Calculated properties

| Crystal | Space group | System | Theory | Remark | Result |
|---|---|---|---|---|---|
| [MoO2(H3SiO4)2(H2O)2] in water | - | distorted octahedral, singlet, ligand bound by 2 O, protonated at O ×6; ligand, in any protonation state: silicate | ωB97M-V/SMD//B3LYP-D4 with no outer waters | - | ligand O–Mo Wiberg bond order 0.66; Mo–O(oxo) Wiberg bond order 1.75; Wiberg bond order between Mo and coordinated water 0.18 |
| 4H-SiC (P63mc) with N on 6.25% of the Si sites (3.0×10²¹ cm⁻³) | - | periodic array of neutral dopants, site beside 4 C (quasi-cubic), at the undoped r2SCAN lattice, site symmetry m, no spin-orbit coupling | TASK on r2SCAN geometries | not checked against measurements; another form is close in energy, and other methods may prefer it; the valence band edge is ill-defined | calculated mean energy of the majority-spin N p level in the gap (above the valence band edge) 0.85 eV; calculated bottom of the majority-spin N p level in the gap (above the valence band edge) 0.53 eV; calculated top of the majority-spin N p level in the gap (above the valence band edge) 1.13 eV; majority-spin N p gap-state occupancy 100 %; share on N of the majority-spin N p level in the gap 32 % |
| Ni2CaSi2 | No. 139 | - | GGA-PBEsol | not checked against measurements | squared Drude plasma frequency (ħω_p)² along a 29.4 eV²; cc component of the squared intraband plasma frequency, (ħω_p,cc)² 29.2 eV² |
| Ru2CsAs2 | No. 139 | DFT-r2SCAN optimised crystal structure | HSE06 + Boltzmann transport with a constant mean free path | not checked against measurements | [ρ(B) − ρ(0)]/ρ(0) (orbital, B ⊥ J, mean of three axes, Bλ = 100 T nm) 1.4 %; [ρ(B) − ρ(0)]/ρ(0) (orbital, B ⊥ J, mean of three axes, Bλ = 1000 T nm) 27 %; longitudinal orbital magnetoresistance Δρ/ρ at Bℓ = 100 T nm, averaged over three axes 0.15 %; longitudinal orbital magnetoresistance Δρ/ρ at Bℓ = 1000 T nm, averaged over three axes 2.2 % |
| diffusion of the Al self-interstitial along the coincidence interface of NiAl(110) with Si-terminated 3C-SiC(111) | - | domain-matched at 10:14 surface unit cells, 10.9° twist, SiC carrying strains of 1.4% and -0.6% | GGA-PBEsol | the same calculation in r2SCAN missed its lab check; an idealized interface; the defect's lowest form includes an antisite, and might come apart; a path might leave an antisite behind; may depend on the cell's width | barrier height for diffusive migration along [001] 1.80 eV; migration barrier along the easiest direction, referenced to bulk 1.05 eV; migration barrier in the easiest direction minus the bulk's, plus the segregation energy -2.69 eV |
| gallium antimonide (GaSb) | No. 216 | shear displacement of 1/6[11-2] across the (111) slip plane, glide-set plane neighbouring an intrinsic fault, as for twin growth | r2SCAN meta-GGA | - | magnitude of the slip displacement vector 2.504 Å |
| F on O's site in amorphous InGaZnO4 (cooled at 3 K/ps) | - | at an O site originally bonded to Ga at 1.82 Å, Zn at 1.91 Å, In at 2.07 Å | HSE06 (relaxed in HSE06) | a learned potential made the glass; not checked against measurements; one site in one model; the ion has left its site, so it's more like an interstitial near a neutral vacancy; includes a lasting rearrangement of the glass | trap depth Ec − Et (1-/1+) -0.42 eV |
| O-site vacancy in amorphous quaternary In–Ga–Zn–O, In:Ga:Zn = 2:3:1 | - | sample #3, 174 atoms | DD-PBE0 + transition-state theory with r2SCAN prefactors | a learned potential made the glass; not checked against measurements | log₁₀ Dq (cm² s⁻¹), q = +2, at 100 °C -20.9; log₁₀ Dq (cm² s⁻¹), q = +2, at 200 °C -16.9; log₁₀ Dq (cm² s⁻¹), q = +2, at 300 °C -14.5; log₁₀ Dq (cm² s⁻¹), q = +2, at 400 °C -12.8 |
| F on the O site at the 180° ferroelectric domain wall on the (100) plane in tetragonal PbTiO3 | - | film lattice parameters a and b pinned to SrTiO3, defect charge +1, on site (0.5, 0.5, 0) of the non-polar prototype cell, one defect in every 65 Å² of wall plane, wall held planar throughout its motion | PBEsol on r2SCAN+rVV10 geometries | not checked against measurements; uncorrected for its images' field, which can attract the wall | Ea for the wall step through the defect, easier direction 0.162 eV; energy barrier for the DW to step through the point defect, hard direction of motion 0.163 eV; overall DW propagation barrier across the defect site (easier direction) 0.458 eV; overall barrier to wall passage through the defect, higher-barrier direction 0.458 eV |
| reaction Ru(chd)(CO)* → Ru(CO)* + chd* on Ru/Si-terminated CsCl-type RuSi(110) | - | chd: 1,3-cyclohexadiene | r2SCAN+rVV10//rev-vdW-DF2 | the same calculation in rev-vdW-DF2 missed its lab check; the path may rise further; only an estimate, as no saddle converged | forward barrier Ea,fwd, referenced to the adsorbed reactant 1.74 eV |
| quartz (silica) | No. 154 | silicon–oxygen divacancy (Vac_Si–Vac_O), charge +1, spin 1/2, about C1 symmetry, nucleus: Si with 4 O at 1.58 to 1.89 Å, 2.84 Å from the atom with the most spin | DD-PBE0 on HSE06 geometries | this charge is never the stable one | spin density integrated over the atom's Voronoi cell -0.001 electrons |
| monoclinic hafnium oxide | - | O–Si defect pair (O_i–Si_Hf), charge -1, spin 1/2, about C1 symmetry, nucleus: O with 3 Hf at 2.00 to 2.14 Å and 1 O at 2.26 Å, 3.64 Å from the atom with the most spin | r2SCAN on HSE06 geometries | this charge is never the stable one | ¹⁷O quadrupole coupling constant 2.44 MHz; spin density integrated over the atom's Voronoi cell 0.041 electrons |
| Si28B24N54C8H10 model of amorphous SiBCN with 8 at.% hydrogen | - | reaction B-N + H2O → B-OH + H-N of one molecule with one B-N bond, at one 1.49 Å bond picked as typical, with the attacked B bonded to 2 N and 1 C, and the leaving N to 1 B and 2 Si at angles of 104° and 129° to the bond, in the product | r2SCAN+rVV10 | the glass is a bond-switching model | net charge on the attacked B by Bader partitioning 2.23 e; AIM charge on the departing nitrogen atom -2.01 e; Bader charge q of the O from the incoming molecule -1.41 e; QTAIM charge of the transferred H atom 0.42 e |
| aqueous conversion of [Hf(C6H6O7)(H2O)5]²⁺ (dodecahedral, singlet, ligand bound by 1 alcohol OH and 2 carboxyl O, protonated at carboxyl O and coordinated alcohol O) to [Hf(C6H6O7)(H2O)5]²⁺ (square antiprismatic, singlet, ligand bound by 1 alcohol O and 2 carboxyl O, protonated at carboxyl O ×2) | - | ligand, in any protonation state: citrate | PBE0-D3(BJ)/SMD//B3LYP-D4 with no outer waters | not checked against measurements | standard Gibbs free energy change at 25 °C -3.6 kJ/mol |
| amorphous Si2N2O with 1.7 NH2, 3.4 OH and 3.4 NH per nm² | - | reaction O-H* + AsH3 → O-AsH2* + H2, 1.18 nm² cell, gas at 10 Pa | transition-state theory on r2SCAN+rVV10 | this method missed its lab check on sticking probabilities; its edge-sharing tetrahedra may be unusually reactive; one patch of a glass that a learned potential made; the slab has a lower form; with estimated vibrations | log10 of the attempt frequency for reaction from the adsorbed state in s⁻¹ at 250 °C 11.4; log10 of the first-order rate constant for reaction of the adsorbed species, in s⁻¹, at 250 °C -12.3 |
| bare W(110) surface | - | reaction SiMe2(C2H4CF3)(NMe2) → C7H15F3NSi* + H* (by C-H scission; SiMe2(C2H4CF3)(NMe2) = (dimethylamino)dimethyl(3,3,3-trifluoropropyl)silane), A = 1.13 nm² per cell | optB88-vdW//r2SCAN+rVV10 | r2SCAN+rVV10 missed its lab check on barriers | transition-state energy relative to the adsorbed state 0.43 eV; transition-state energy relative to the separated reactants -0.87 eV |
| Cu at the coincidence interface of Ru(0001) with bcc Ta(110) | - | one solute atom per 0.76 nm², matched at 6:5 surface cells, rotated by 19.5°, Ta strained by 0.2% and -1.8% | RPBE | not checked against measurements; an idealized interface, with no sites tried inside the Ta | min E_seg vs. substitutional solute in bulk Ru (E_seg < 0: segregation favored) -0.47 eV |
| bare Cu(111) | - | reaction Ru(tmm)(CO)3 → Ru(tmm)(CO)2* + CO* (Ru(tmm)(CO)3 = tricarbonyl(trimethylenemethane)ruthenium) at a full inhibitor layer of ethanol (bound by EtOH → C2H5O* + ½ H2; 4.7 per nm²), less one molecule per cell,, 1.48 nm² cell, gas at 10 Pa | transition-state theory on r2SCAN+rVV10 | not checked against measurements; from a constrained structure, not a true saddle; the inhibitors move aside, over an unknown barrier; the top may be a constrained point on the way into the layer; with estimated vibrations | Arrhenius activation energy of the surface reaction starting from the adsorbed state at 250 °C 0.90 eV; log10 of the attempt frequency for reaction from the adsorbed state in s⁻¹ at 250 °C 13.6; log10 of the first-order rate constant for reaction of the adsorbed species, in s⁻¹, at 250 °C 4.9; log10 of the reverse rate constant in s⁻¹ at 250 °C 3.5; log10 of forward reaction events per site per second at 250 °C, disregarding the reverse reaction -3.8 |
| amorphous SiO2 with one OH group per six Si atoms (Si36O75H6 model) | - | reaction Si-O + HCl → Si-Cl + H-O of one molecule with one Si-O bond, scissile bond of 1.61 Å chosen to give a low-energy product, attacked Si center 4-fold coordinated by O, departing O 2-fold by Si with a bond angle of 141° | r2SCAN on r2SCAN+rVV10 geometries | not checked against measurements; the glass is a bond-switching model | energy of the pre-reaction complex relative to the gas-phase molecule and the bare glass 0.06 eV |
| In2Ba | No. 74 | r2SCAN-relaxed structure, a < b < c | r2SCAN + spin-orbit coupling + Boltzmann transport with a constant relaxation time | the same calculation in r2SCAN missed its lab check on Hall coefficients for a constant mean free path | ordinary low-field Hall coefficient RH for B ∥ a at 295 K (negative for electrons) -1.01 ×10⁻¹⁰ m³/C; ordinary RH at 295 K (H ∥ b, low-field limit, negative if electron-like) 16.0 ×10⁻¹⁰ m³/C; ordinary weak-field Hall coefficient at 295 K with the field along the c axis (negative for electron-like carriers) 3.43 ×10⁻¹⁰ m³/C; ordinary ⟨RH⟩ (295 K, B → 0, orientation average) 6.15 ×10⁻¹⁰ m³/C |
| [Ga(H2O)6]³⁺(aq) + C4H4O5²⁻(aq) ⇌ [Ga(C4H4O5)(H2O)3]⁺(aq) + 3 H2O | - | ligand, in any protonation state: L-malate | ωB97M-V/SMD//B3LYP-D4 with 12 explicit outer waters plus a DLPNO-CCSD(T) correction found without them | the same calculation in ωB97M-V/SMD missed its lab check; the method's mean absolute error on like measurements is 2.3 log units | log10 of the association constant at 25 °C 11.4 |
| alpha-alumina | - | C–C defect pair (C_O–C_O), charge +2, C1 symmetry, atom: one of the defect's two C, with 1 C and 3 Al as neighbours | r2SCAN meta-GGA | - | on-site force constant along the stiffest axis (all other atoms fixed) 77.2 eV/Å²; on-site IFC (intermediate axis, other atoms fixed) 19.9 eV/Å²; smallest eigenvalue of the on-site force-constant matrix with all other atoms held fixed 12.5 eV/Å² |
| zinc oxide (ZnO) | - | diffusion of interstitial Mn, path: the lowest for long-range travel, charge +2 | HSE06 hybrid DFT | a rival form or path lies close; the supercell may bias an open shell's anisotropy; not checked against measurements | slope of migration energy vs. tensile biaxial strain in the (001) plane -18 meV/%; minimum strain derivative of the migration barrier over orientations, uniaxial stress along [100] (tensile strain positive) -41 meV/%; max. dE_m/dε over orientations (uniaxial stress ∥ [100], tensile ε > 0) 16 meV/% |
| gas-phase dissociation ZnCpMe⁺ (rearranged) → ZnCp + CH3⁺ | - | - | ωB97M-V//ωB97X-D3(BJ) | not checked against measurements | energy of dissociation at 0 K 4.67 eV |